Crystal	Symmetry	System	Theory	Remark	Result	experimental value
CaSiN₂ (calcium silicon nitride)	I4̄2d	-	PET-OMat-S (machine-learned potential)	-	elastic stiffness coefficient c44 104.1 GPa; VRH Poisson's ratio 0.285; longitudinal wave velocity of the polycrystalline aggregate 8.304 km s⁻¹; v_t (polycrystal) 4.550 km s⁻¹; Debye temperature derived from elastic moduli 654.0 K	-
SrMg₂PtSi	I4mm	-	PBEsol	without LO-TO splitting	ω_max(Γ) 331 cm-1	-
Sn₂Ge₃SeTe₄	R3m	(112̄0) surface plane, 8.7 Å slab	PET-OMAD-S (machine-learned potential)	-	E_surf 0.30 J m-2	-
ScSeS	C2/m	(001) surface, 10.1 Å film	PBEsol	-	E_surf 0.34 J m-2	-
IrCo₂NiGa₄	R3̄m	(101̄0) surface plane, 3.6 Å slab	HSEsol	doubtful: it includes the strain energy of another functional's geometry	E_surf 1.72 J m-2	-
LaHBr₂	P6₃/mmc	freestanding sheet, 2-layer slab	r²SCAN+D3(BJ)	-	cleavage energy 0.22 J m-2	-
MoRu₄Co	P6̄m2	-	r²SCAN+rVV10	-	magnetization M 0.30 μ_B/atom	-
Mn₃Co₃Ni₄	P4mm	Au_Ni defect (site 4 of 4), x_Au = 25%	PBEsol	-	D(E) averaged from about 0.4 eV below to about 0.4 eV above E_F 1.074 states/eV per atom; near-E_F spin polarization -40.40 %; M_tot per cell 17.71 Bohr magnetons; largest atomic spin magnetic moment 3.391 Bohr magnetons	-
BaSrCrNbO₆	F4̄3m	-	HSE06	not the ground state	computed band gap E_g 3.42 eV	-
Be₃Zn₃SiGe₅As₁₂	C2	-	r2SCAN	-	formation energy -0.24 eV per atom	-
Mn₂FePdNi₈	Amm2	Fe_Ni⁰ defect (site 5 of 5), supercell of 24 atoms	PBEsol+DMFT	-	largest persistent d-electron local moment in the paramagnet 3.632 Bohr magnetons; maximum equal-time d-shell moment 3.771 Bohr magnetons	-
Tl₂SnTe₅	Fmmm	-	HSE06	doubtful	computed largest E_g near the Fermi energy 0.567 eV; computed energy of the lowest unoccupied state relative to the highest occupied state 0.567 eV	Tl2SnTe5 (phase not stated): band gap = 0.25 eV (Seebeck curve shape)
La₃Pt₂Ge₄	C2/m	Lu_La defect (site 2 of 2), x_Lu = 16.7%	LDA	-	D(E) averaged from about 0.4 eV below to about 0.4 eV above E_F 0.535 states/eV per atom	-
Co₄Pd	R3̄m	(101̄1) surface plane, 4.4 Å slab	PBEsol	-	mean nearest-neighbour (NN) spacing 2.341 Å; separation of the film's two opposite outermost atomic planes 3.396 Å; shortest interatomic contact 2.267 Å	-
Ag₂GaSnSe₄	I4̄	Li_Ag defect (site 1 of 2), 1-in-10 replacement	MACE-MPA-0 (machine-learned potential)	-	energy of substitution -1.77 eV	-
Al6BP7	R3m	neutral Al vacancy (site 5 of 6), 56-atom cell, from the pure elements	r²SCAN+rVV10	doubtful: it includes the strain energy of another functional's geometry	energy of formation 5.09 eV	-